{"formula": "step RhCl3* → RhCl2* + Cl* on Cl-precovered RhAl(110) (Al/Rh termination, 5.9 Cl nm⁻²)", "case": "cell cross-section 1.01 nm^2", "xc": "harmonic transition-state theory on optB88-vdW//rev-vdW-DF2", "remark": "the same calculation in rev-vdW-DF2 missed its lab check on clean surfaces' barriers; an adsorbed state may be short-lived; the saddle has no imaginary mode on a rigid slab; may be too fast, as any rise to the separated fragments isn't counted", "log10 of the forward rate constant in s⁻¹ (200 °C)": 12.0, "log10 of the forward rate constant in s⁻¹ (300 °C)": 12.1, "log10 of the forward rate constant in s⁻¹ (400 °C)": 12.2}
{"formula": "CH3C(O)2CHC(CH3)O* dissociation to acac* and O* on Ir(100)", "case": "acac: acetylacetonate", "xc": "harmonic transition-state theory on rev-vdW-DF2", "remark": "this method missed its lab check on barriers", "log10 of the forward rate constant in s⁻¹ (200 °C)": 12.2, "log10 of the forward rate constant in s⁻¹ (300 °C)": 12.5, "log10 of the forward rate constant in s⁻¹ (400 °C)": 12.6, "log10 of the backward rate constant in s⁻¹ (300 °C, per site at unit coverages)": 8.1}
{"formula": "reaction Mo(N(CH3)2)4* → Mo(N(CH3)2)3* + N(CH3)2* on Si-terminated tetragonal MoSi2(112) precovered with 1.2 N(CH3)2 per nm²", "case": "cell cross-section 1.65 nm^2", "xc": "harmonic transition-state theory on optB88-vdW//rev-vdW-DF2", "remark": "the same calculation in rev-vdW-DF2 missed its lab check on clean surfaces' barriers; the saddle has no imaginary mode on a rigid slab; the barrier may be too low, as DFT didn't follow the whole path", "log10 of the forward rate constant in s⁻¹ (200 °C)": 12.8, "log10 of the forward rate constant in s⁻¹ (300 °C)": 12.8, "log10 of the forward rate constant in s⁻¹ (400 °C)": 12.8, "log10 of the backward rate constant in s⁻¹ (300 °C, per site at unit coverages)": -8.5, "log10 of the reaction probability per collision from the gas (300 °C, if the layer doesn't block it)": 0.0}
{"formula": "SiF2CH3* → SiFCH3* + F* on Si-terminated HfSi(210) (b < c < a)", "xc": "harmonic transition-state theory on RPBE//rev-vdW-DF2", "log10 of the forward rate constant in s⁻¹ (200 °C)": 11.0, "log10 of the forward rate constant in s⁻¹ (300 °C)": 11.4, "log10 of the forward rate constant in s⁻¹ (400 °C)": 11.6, "log10 of the backward rate constant in s⁻¹ (300 °C, per site at unit coverages)": 8.5}
{"formula": "the reaction CH3CH(CH3)OH* → CH3CH(CH2)OH* + H* on Ru(0001) precovered with 9.8 O per nm²", "case": "1.02 nm² cell", "xc": "harmonic transition-state theory on RPBE//rev-vdW-DF2", "remark": "the barrier may be too high, as the path starts above the reactants' lowest state; may be too fast, as any rise to the separated fragments isn't counted", "log10 of the forward rate constant in s⁻¹ (200 °C)": -1.4, "log10 of the forward rate constant in s⁻¹ (300 °C)": 0.9, "log10 of the forward rate constant in s⁻¹ (400 °C)": 2.4}
{"formula": "reaction Cu(P(CH3)3)(acac)* + H* → Cu(P(CH3)3)* + Hacac* on Al/Cu-terminated θ-CuAl2(101)", "case": "Hacac: acetylacetone (enol), acac: acetylacetonate", "xc": "harmonic transition-state theory on r2SCAN+rVV10//rev-vdW-DF2", "remark": "the same calculation in rev-vdW-DF2 missed its lab check on barriers; only an estimate, as no saddle converged", "log10 of the forward rate constant in s⁻¹ (200 °C, per site at unit coverages)": 4.4, "log10 of the forward rate constant in s⁻¹ (300 °C, per site at unit coverages)": 5.9, "log10 of the forward rate constant in s⁻¹ (400 °C, per site at unit coverages)": 6.9, "log10 of the backward rate constant in s⁻¹ (300 °C, per site at unit coverages)": 6.6}
{"formula": "MoF2* + H* → MoF* + HF* on Mo(321)", "xc": "harmonic transition-state theory on RPBE//rev-vdW-DF2", "log10 of the forward rate constant in s⁻¹ (200 °C, per site at unit coverages)": -5.4, "log10 of the forward rate constant in s⁻¹ (300 °C, per site at unit coverages)": -2.1, "log10 of the forward rate constant in s⁻¹ (400 °C, per site at unit coverages)": 0.3, "log10 of the backward rate constant in s⁻¹ (300 °C, per site at unit coverages)": 7.6}
{"formula": "cyclo[C(CH2CH3)(SiCl)CHCHCHCH]* + * → cyclo[C(CH2CH3)(Si)CHCHCHCH]* + Cl* on CoSi2(110) (Co/Si-terminated)", "xc": "harmonic transition-state theory on RPBE//rev-vdW-DF2", "log10 of the forward rate constant in s⁻¹ (200 °C)": 9.1, "log10 of the forward rate constant in s⁻¹ (300 °C)": 9.9, "log10 of the forward rate constant in s⁻¹ (400 °C)": 10.4, "log10 of the backward rate constant in s⁻¹ (300 °C, per site at unit coverages)": 7.2}
{"formula": "HfHNF(ads) → HfHF(ads) + N(ads) on HfN(100) (Hf/N termination)", "xc": "harmonic transition-state theory on optB88-vdW//rev-vdW-DF2", "remark": "the same calculation in rev-vdW-DF2 missed its lab check on barriers", "log10 of the forward rate constant in s⁻¹ (200 °C)": -19.4, "log10 of the forward rate constant in s⁻¹ (300 °C)": -13.8, "log10 of the forward rate constant in s⁻¹ (400 °C)": -9.8, "log10 of the backward rate constant in s⁻¹ (300 °C, per site at unit coverages)": 7.4}
{"formula": "the reaction WCl5* + AlH3Cl* → WHCl5* + AlH2Cl* on W(110)", "xc": "harmonic transition-state theory on rev-vdW-DF2", "remark": "this method missed its lab check on barriers; the path's real top is probably higher; only an estimate, as no saddle converged", "log10 of the forward rate constant in s⁻¹ (200 °C, per site at unit coverages)": 1.3, "log10 of the forward rate constant in s⁻¹ (300 °C, per site at unit coverages)": 3.4, "log10 of the forward rate constant in s⁻¹ (400 °C, per site at unit coverages)": 4.8}
{"formula": "elementary step cyclo[CH2CHCHCHCHCHCHCH]* → cyclo[CHCHCHCHCHCHCHCH]* + H* on η2-phase CuAl(001) with mixed Al/Cu termination (lattice setting b < c < a)", "xc": "harmonic transition-state theory on r2SCAN+rVV10//rev-vdW-DF2", "remark": "the same calculation in rev-vdW-DF2 missed its lab check on barriers", "log10 of the forward rate constant in s⁻¹ (200 °C)": 5.2, "log10 of the forward rate constant in s⁻¹ (300 °C)": 6.7, "log10 of the forward rate constant in s⁻¹ (400 °C)": 7.8, "log10 of the backward rate constant in s⁻¹ (300 °C, per site at unit coverages)": 3.8}
{"formula": "the reaction Ni(CH2CHCH)(Cp)* → Ni(Cp)* + CH2CHCH* on Al-terminated NiAl(100)", "xc": "harmonic transition-state theory on RPBE//rev-vdW-DF2", "remark": "an earlier saddle may be higher", "log10 of the forward rate constant in s⁻¹ (200 °C)": 11.7, "log10 of the forward rate constant in s⁻¹ (300 °C)": 12.0, "log10 of the forward rate constant in s⁻¹ (400 °C)": 12.3, "log10 of the backward rate constant in s⁻¹ (300 °C, per site at unit coverages)": 0.1}
{"formula": "CH2CHCH2* dissociation into CH2CCH2* and H* on Si-terminated NiSi2(111) with 15.6 preadsorbed Ni atoms per nm²", "case": "cell cross-section 1.15 nm^2", "xc": "harmonic transition-state theory on rev-vdW-DF2", "remark": "this method missed its lab check on clean surfaces' barriers", "log10 of the forward rate constant in s⁻¹ (200 °C)": 3.2, "log10 of the forward rate constant in s⁻¹ (300 °C)": 4.9, "log10 of the forward rate constant in s⁻¹ (400 °C)": 6.1, "log10 of the backward rate constant in s⁻¹ (300 °C, per site at unit coverages)": 11.7}
{"formula": "the reaction Rh(hfac)* → Rh(CF3C(O)CC(CF3)O)* + H* on Rh(100)", "case": "hfac: hexafluoroacetylacetonate", "xc": "harmonic transition-state theory on optB88-vdW//rev-vdW-DF2", "remark": "the same calculation in rev-vdW-DF2 missed its lab check on barriers; a bond is so stretched that an adsorbate may be little more than its pieces; the barrier may be far too high, as the path may not begin at the reactant's lowest pose", "log10 of the forward rate constant in s⁻¹ (200 °C)": 4.7, "log10 of the forward rate constant in s⁻¹ (300 °C)": 6.2, "log10 of the forward rate constant in s⁻¹ (400 °C)": 7.2}
{"formula": "the reaction SiHC(CH3)(NCH3)2* → Me-amd* + SiH* on Co(0001)", "case": "Me-amd: N,N'-dimethylacetamidinate", "xc": "harmonic transition-state theory on r2SCAN+rVV10//rev-vdW-DF2", "remark": "the same calculation in rev-vdW-DF2 missed its lab check on barriers; its magnetic state may differ from rev-vdW-DF2's; the saddle has no imaginary mode on a rigid slab", "log10 of the forward rate constant in s⁻¹ (200 °C)": 11.9, "log10 of the forward rate constant in s⁻¹ (300 °C)": 12.1, "log10 of the forward rate constant in s⁻¹ (400 °C)": 12.2}
{"formula": "ring ligand loss from adsorbed Ni(cyclo[CCHCHCHCH])(NO) to give Ni(NO)* and cyclo[CCHCHCHCH]* on the Al termination of Ni2Al3(10-11)", "xc": "harmonic transition-state theory on rev-vdW-DF2", "remark": "this method missed its lab check on barriers; the surface itself rearranges; a lower path, on which other bonds change too, may exist; DFT didn't follow the whole path", "log10 of the forward rate constant in s⁻¹ (200 °C)": -2.1, "log10 of the forward rate constant in s⁻¹ (300 °C)": 0.6, "log10 of the forward rate constant in s⁻¹ (400 °C)": 2.5}
{"formula": "the reaction Al(CH3CH(CH2)CH3)3* → Al(CH3CH(CH2)CH3)2* + CH3CH(CH2)CH3* on Al/Sc-terminated Al3Sc(111) precovered with 2.5 (Cp) per nm²", "case": "2.03 nm² cell", "xc": "harmonic transition-state theory on optB88-vdW//rev-vdW-DF2", "remark": "the same calculation in rev-vdW-DF2 missed its lab check on clean surfaces' barriers; the surface itself rearranges; may be too fast, as any rise to the separated fragments isn't counted", "log10 of the forward rate constant in s⁻¹ (200 °C)": 0.3, "log10 of the forward rate constant in s⁻¹ (300 °C)": 2.2, "log10 of the forward rate constant in s⁻¹ (400 °C)": 3.5}
{"formula": "Al(C2H5)F* dissociation to Al(C2H5)* + F* on the RuAl(110) surface exposing both Al and Ru", "xc": "harmonic transition-state theory on r2SCAN+rVV10//rev-vdW-DF2", "remark": "the same calculation in rev-vdW-DF2 missed its lab check on barriers; the slab's lower magnetic state isn't used", "log10 of the forward rate constant in s⁻¹ (200 °C)": 6.4, "log10 of the forward rate constant in s⁻¹ (300 °C)": 7.7, "log10 of the forward rate constant in s⁻¹ (400 °C)": 8.7, "log10 of the backward rate constant in s⁻¹ (300 °C, per site at unit coverages)": 13.1}
{"formula": "ring cleavage of surface-bound cyclo[C(O)CCHCH2CHCCH2CH2] to give the open-chain species CCHCH2CHCCH2CH2CO* on Pt(111)", "xc": "harmonic transition-state theory on RPBE//rev-vdW-DF2", "log10 of the forward rate constant in s⁻¹ (200 °C)": 3.0, "log10 of the forward rate constant in s⁻¹ (300 °C)": 4.8, "log10 of the forward rate constant in s⁻¹ (400 °C)": 6.1, "log10 of the backward rate constant in s⁻¹ (300 °C)": -3.8}
{"formula": "SiH3CH3* → SiH2CH3* + H* on Si-terminated C54-TiSi2(111) with 17.6 Ti/nm² preadsorbed", "case": "cell cross-section 1.36 nm^2", "xc": "harmonic transition-state theory on optB88-vdW//rev-vdW-DF2", "remark": "the same calculation in rev-vdW-DF2 missed its lab check on clean surfaces' barriers; the program warned about an electronic state; an adsorbed state may be short-lived; it may split as it lands", "log10 of the forward rate constant in s⁻¹ (200 °C)": 12.9, "log10 of the forward rate constant in s⁻¹ (300 °C)": 12.9, "log10 of the forward rate constant in s⁻¹ (400 °C)": 12.9}
{"formula": "the reaction Ni(tmeda)Cl2* + Zn* → Ni(tmeda)Cl* + ZnCl* on Ni(111)", "case": "tmeda: tetramethylethylenediamine", "xc": "harmonic transition-state theory on rev-vdW-DF2", "remark": "this method missed its lab check on barriers; only an estimate, as no saddle converged", "log10 of the forward rate constant in s⁻¹ (200 °C, per site at unit coverages)": 10.1, "log10 of the forward rate constant in s⁻¹ (300 °C, per site at unit coverages)": 10.4, "log10 of the forward rate constant in s⁻¹ (400 °C, per site at unit coverages)": 10.7, "log10 of the backward rate constant in s⁻¹ (300 °C, per site at unit coverages)": 2.2}
{"formula": "CH3NH2* dissociation to CH3NH* + H* on the Ti5Si3(0001) surface exposing both Si and Ti", "xc": "harmonic transition-state theory on optB88-vdW//rev-vdW-DF2", "remark": "the same calculation in rev-vdW-DF2 missed its lab check on barriers; the program warned about an electronic state", "log10 of the forward rate constant in s⁻¹ (200 °C)": 6.5, "log10 of the forward rate constant in s⁻¹ (300 °C)": 7.6, "log10 of the forward rate constant in s⁻¹ (400 °C)": 8.4, "log10 of the backward rate constant in s⁻¹ (300 °C, per site at unit coverages)": -8.2, "log10 of the reaction probability per collision from the gas (300 °C)": 0.0}
{"formula": "TaBr5* → TaBr4* + Br* over Al-terminated Al3Ta(110) in the presence of 5.0 C2H5 per nm²", "case": "cell cross-section 1.4 nm^2", "xc": "harmonic transition-state theory on RPBE//rev-vdW-DF2", "remark": "the layer rearranges into a higher form than its reference, and a lower one may exist; may be too fast, as any rise to the separated fragments isn't counted; the reactant is unbound in this method, so this means little", "log10 of the forward rate constant in s⁻¹ (200 °C)": 0.0, "log10 of the forward rate constant in s⁻¹ (300 °C)": 2.2, "log10 of the forward rate constant in s⁻¹ (400 °C)": 3.8}
{"formula": "elementary step SiFCH3* → CH3* + SiF* over silicon-terminated ZrSi2(021) indexed with c < a < b", "xc": "harmonic transition-state theory on r2SCAN+rVV10//rev-vdW-DF2", "remark": "the same calculation in rev-vdW-DF2 missed its lab check on barriers", "log10 of the forward rate constant in s⁻¹ (200 °C)": -2.7, "log10 of the forward rate constant in s⁻¹ (300 °C)": -0.1, "log10 of the forward rate constant in s⁻¹ (400 °C)": 1.7, "log10 of the backward rate constant in s⁻¹ (300 °C, per site at unit coverages)": -4.8}
{"formula": "Si2H6* dissociation into SiH3SiH2* and H* on Si-terminated Mo3Si(110) with 8.9 preadsorbed Cl atoms per nm²", "case": "cell cross-section 1.35 nm^2", "xc": "harmonic transition-state theory on r2SCAN+rVV10//rev-vdW-DF2", "remark": "the same calculation in rev-vdW-DF2 missed its lab check on clean surfaces' barriers; an adsorbed state may be short-lived; the layer rearranges into a higher form than its reference, and a lower one may exist; no saddle, and the path may rise further", "log10 of the forward rate constant in s⁻¹ (200 °C)": -1.1, "log10 of the forward rate constant in s⁻¹ (300 °C)": 0.8, "log10 of the forward rate constant in s⁻¹ (400 °C)": 2.2}
{"formula": "reaction Ni(Me-amd)2* → Ni(CH3NC(CH3)NCH2)(Me-amd)* + H* on Ni/Si-terminated NiSi(111) precovered with 1.3 Me-amd per nm²", "case": "1.54 nm² cell, Me-amd: N,N'-dimethylacetamidinate", "xc": "harmonic transition-state theory on rev-vdW-DF2", "remark": "this method missed its lab check on clean surfaces' barriers; may be too fast, as any rise to the separated fragments isn't counted", "log10 of the forward rate constant in s⁻¹ (200 °C)": 4.4, "log10 of the forward rate constant in s⁻¹ (300 °C)": 5.9, "log10 of the forward rate constant in s⁻¹ (400 °C)": 6.9, "log10 of the reaction probability per collision from the gas (300 °C, if the layer doesn't block it)": 0.0}
{"formula": "the reaction SiOC(CH3)(CHC(CH3)(O))* → acac* + Si* on Sc/Si-terminated ScSi(010) (axes c < a < b)", "case": "acac: acetylacetonate", "xc": "harmonic transition-state theory on r2SCAN+rVV10//rev-vdW-DF2", "remark": "the same calculation in rev-vdW-DF2 missed its lab check on barriers", "log10 of the forward rate constant in s⁻¹ (200 °C)": 10.8, "log10 of the forward rate constant in s⁻¹ (300 °C)": 11.2, "log10 of the forward rate constant in s⁻¹ (400 °C)": 11.4, "log10 of the backward rate constant in s⁻¹ (300 °C, per site at unit coverages)": 1.6}
{"formula": "Co(CO)(NO)* → Co(CO)* + NO* on Al/Co-terminated CoAl(110)", "xc": "harmonic transition-state theory on RPBE//rev-vdW-DF2", "remark": "a ligand is bound by another atom than usual; the saddle has no imaginary mode on a rigid slab", "log10 of the forward rate constant in s⁻¹ (200 °C)": 7.9, "log10 of the forward rate constant in s⁻¹ (300 °C)": 8.7, "log10 of the forward rate constant in s⁻¹ (400 °C)": 9.4}
{"formula": "reaction ZrCpCl2* + AlH3Cl* → ZrHCpCl2* + AlH2Cl* on Al-terminated D023-ZrAl3(110)", "xc": "harmonic transition-state theory on r2SCAN+rVV10//rev-vdW-DF2", "remark": "the same calculation in rev-vdW-DF2 missed its lab check on barriers", "log10 of the forward rate constant in s⁻¹ (200 °C, per site at unit coverages)": 2.0, "log10 of the forward rate constant in s⁻¹ (300 °C, per site at unit coverages)": 4.0, "log10 of the forward rate constant in s⁻¹ (400 °C, per site at unit coverages)": 5.4, "log10 of the backward rate constant in s⁻¹ (300 °C, per site at unit coverages)": -0.5}